Calculated properties

HfSn3O8 [Immm, No. 71], neutral Sn vacancy (site 2 of 2), cell size N_atoms = 24 by DD-r2SCANH -> theoretical energy gap between occupied and unoccupied states 2.872 eV, net spin magnetisation per cell 4 μB, largest atomic spin magnetic moment 0.924 μB
ordered Hf0.5Zr1.5Pd [P4mm, No. 99] by PET-MAD-S 1.6 (machine-learned potential) -> wavenumber of the lowest-lying optical phonon at the Brillouin zone centre (negative if imaginary) 67.92 1/cm
Sc2CoSi2 [C2/m, No. 12], (010) slab, 5.9 Å thick film by DFT-HSE06 -> workfunction 3.99 eV
RhPd3Ge4 [Pm, No. 6], neutral Pd vacancy (site 3 of 3), cell size N_atoms = 32 by rev-vdW-DF2 -> density of states N(E) averaged over approximately E_F ± 0.4 eV 0.299 states/eV per atom
PdAgO2 [C2/m, No. 12], (100) slab, 17.2 Å thick film by DFT-PBEsol -> valence band maximum below the vacuum level 4.37 eV
CuO [P4_2/mmc, No. 131], vanadium-on-Cu substitution, 1 in every 16 substituted by r2SCAN+D3(BJ) (remark: doubtful: the cells may be in different spin or electronic states, so their differences needn't come from the stated change) -> density of states N(E) averaged over approximately E_F ± 0.4 eV 0.215 states/eV per atom
In4SbSe3 [I4/mmm, No. 139], (100) slab, 11.8 Å thick film by DFT-HSE06 -> density of states N(E) averaged over approximately E_F ± 0.2 eV 0.285 states/eV per atom
VMo4GeSi2 [I4/mcm] by DFT-PBEsol -> mean atomic volume 14.0 A^3/atom